DFT results

[r²SCAN] Al at the Σ9 (111)/(-1-15)[1-10] asymmetric tilt grain boundary in fcc Cu, one solute atom per 1.00 nm² (remark: this method missed its lab check): E_seg at the most favorable segregation site, relative to a substitutional site in bulk Cu (negative if bound) = -0.16 eV
[r2SCAN-D4//rev-vdW-DF2] the sublimation 1/2 Ga2(C8H18As)2(Et)4(s) → GaAsC12H28(g) (C8H18As has SMILES CC(C)(C)[As-]C(C)(C)C), molecular crystal, space group P2/c, 2 formula units per primitive cell, hypothetical packing copied from the In analogue (remark: the same calculation in rev-vdW-DF2 missed its lab check on differences between like compounds): energy of sublimation in the static-lattice approximation = 156.8 kJ mol⁻¹, ΔH_subl at T = 298 K = 149.8 kJ mol⁻¹
[ωB97M-V/SMD//B3LYP-D4] breaking of the Si–C bond in Si(CH2SiH3)F2-CH2SiH3 (model cluster for SiC or SiCO) by aqueous HF, with 3 extra explicit water molecules and 1 M etchant, via an associative route (remark: this method missed its lab check): electronic energy ΔE of the prereaction complex referenced to the free reactants = -20.3 kJ mol⁻¹, electronic energy ΔE of transition state 1 (hydrogen transfer and Si–F bond formation) referenced to the free reactants = -7.8 kJ mol⁻¹, ΔEel(separated reactants → intermediate adduct) = -20.4 kJ mol⁻¹, electronic energy change from the separated reactants to the second transition state, in which the Si–C bond is cleaved and 2 H transfers take place = 102.7 kJ mol⁻¹, Eel(product complex) − Eel(separated reactants) = -107.3 kJ mol⁻¹
[PBE0-D3(BJ)//ωB97X-D3(BJ)] the gas-phase dissociative ionization e⁻ + Co(NH2)(chd) → Co(NH2)⁺ + chd + 2 e⁻, chd: 1,3-cyclohexadiene (remark: not checked against measurements; a ground state's spin is unsure): thermodynamic energy threshold E_thr at 0 K = 9.10 eV
[transition-state theory on RPBE with r2SCAN+rVV10's prefactor] a single Mo adatom on one layer of pseudomorphic Re on Ru(0001) (remark: not checked against measurements; the added element's arrangement is assumed): hopping rate per path in the easiest direction at 25 °C = 40000 s⁻¹, hopping rate per path in the easiest direction at 100 °C = 1.5e+06 s⁻¹, hopping rate per path in the easiest direction at 250 °C = 9.7e+07 s⁻¹, hopping rate per path in the easiest direction at 400 °C = 9.7e+08 s⁻¹
[optB86b-vdW on r2SCAN geometries] Nb4N3 (space group I4/mmm, tetragonal), substitutional Co on the N site (Co_N), most favorable crystallographically distinct site, rich conditions limited only by the pure elements or spontaneous vacancies, no other intermetallics or compounds included (remark: not checked against measurements): defect formation energy of dissolved Co, Nb-rich chemical potentials, bulk Co reference = 2.44 eV, defect formation energy of dissolved Co, N-rich chemical potentials, bulk Co reference = 5.12 eV
[a collision-limit estimate on ωB97M-V//PBE0-D3(BJ) with Lindemann falloff] gas-phase reaction Mo(C6H6)2 → Mo(C6H6) + C6H6 (remark: not checked against measurements; unsure, as CCSD(T) disagrees): upper bound on the rate constant as log10(k/s⁻¹), 300 °C, 100 Pa N2 = -10.8
[r2SCAN on PBEsol geometries] Ir (iridium) (space group Fm-3m, cubic), substitutional Mo on the Ir site at the 1/2⟨110⟩ 60° dislocation, Burgers vector b = 1/2⟨110⟩, ξ = ⟨110⟩, glide on (111), linear defect density of 1 per 8.1 Å (remark: this method missed its lab check in other metals): binding energy to the dislocation (positive = attractive) = 0.29 eV
[r2SCAN+SOC] rock-salt hafnium nitride (space group Fm-3m, cubic) (remark: not checked against measurements): total Fermi surface area, summed over both spins = 45.3 Å⁻², vF (Fermi-surface average) = 11.7 ×10⁵ m/s, electronic density of states at the Fermi energy, N(EF) = 0.296 states/(eV atom)
[RPBE//rev-vdW-DF2] the reaction CH3C(C)CH3* → CH3C(C)CH2* + H* on Rh(111): reaction barrier measured from the adsorbed reactant = 0.86 eV
[RPBE on r2SCAN+rVV10 geometries] single rhenium adatom on suspended monolayer InSe without defects (remark: not checked against measurements; may not be converged): penetration barrier through the sheet from the most stable site = 2.85 eV
[LDA] orthorhombic antipolar ZrO2 (space group No. 61, Pbca) containing cadmium on 3.12% of its cation sites and charge-balancing oxygen vacancies on 1.56% of its O sites, fully relaxed, single Zr31CdO63 SQS (remark: not checked against measurements): energy relative to the polar orthorhombic Pca2_1 phase = -11.2 meV per formula unit
[DD-r2SCAN] sapphire (alumina), C interstitial defect (C_i), total spin moment of 0 μB in the +2 charge state and 1 μB in the +1 charge state, with a metastable structure in the +2 charge state (remark: the same atoms are lower as another defect; one charge is never the lowest (negative U)): ε(+1/+2) − Ev = 4.99 eV, Ec − ε(+1/+2) = 5.16 eV
[CCSD(T)//ωB97X-D3(BJ)] gaseous SiH2(SH), name: dihydrido(sulfanyl)silicon (remark: not checked against measurements): vertical ionisation energy (VIE) = 8.14 eV, adiabatic ionization energy (AIE) = 7.29 eV, vertical electron affinity (VEA) = 0.98 eV, AEA = 1.73 eV, vertical detachment energy of the anion = 2.36 eV
[r²SCAN] CuAl2 (copper dialuminide) (space group I4/mcm, tetragonal), free-standing (110) slab, 0.57 nm thick,, ordered chlorine adsorption at 4.9 atoms/nm² on the upper face of a slab of 5 atomic planes, each side ending in Al initially 1.35 Å from the Al plane beneath, conduction along [1-1-1] at 300 K (remark: not checked against measurements): Sharvin conductance per unit width with EF shifted by -0.2 eV = 4.75 G₀/nm, Sharvin conductance per unit width with EF shifted by -0.1 eV = 5.38 G₀/nm, Sharvin conductance per unit width with EF shifted by +0.1 eV = 5.16 G₀/nm, Sharvin conductance per unit width with EF shifted by +0.2 eV = 3.95 G₀/nm
[ωB97M-V/SMD//B3LYP-D4] third transition state in the aqueous oxidation of the Si-Ge bond of SiH2(OH)-Ge(GeH3)3 (a cluster model of SiGe) by peracetic acid, 3 further explicit waters, etchant at 1 mol/L, multistep oxidation; at this point: Si-O forms, Ge-O forms, Si-Ge breaks and O-O breaks: bond order (Wiberg) of the Si–Ge linkage to the departing fragment = 0.70, IAO charge on the central Si atom = 0.99 e, charge of the departing Ge atom in the intrinsic atomic orbital basis = -0.13 e, Wiberg bond index (WBI) for the incipient Si–O bond = 0.05